| crystal | system | method | remark | S 2p3/2 core-level shift (CLS) from the line of S bound to C in gas-phase COS [eV] |
|---|---|---|---|---|
| Si(100)-(2×1):H,OH with one of each on every dimer and all OH along the same edge of the row | S atom (in COS; bonded to C) of reacted COS (inserted into a surface Si-Si bond), coverage 0.85 per nm² | PBEsol ΔSCF on r2SCAN+rVV10 geometries | not checked against measurements; the surface is metastable, as it has a lower form; other products may be lower; less sure, as electrons probably drifted into a level that the hole pulls down | -4.50 |